compound & symmetry & system & theory & calculated band gap [eV] \\
\hline
YRhGe₃ & I4mm & - & MS2 & 0.00 \\
Na₂PbGeSe₄ & Cm & ε_biax = +1.5% in the (010) plane & DFT-HSE06 & 2.09 \\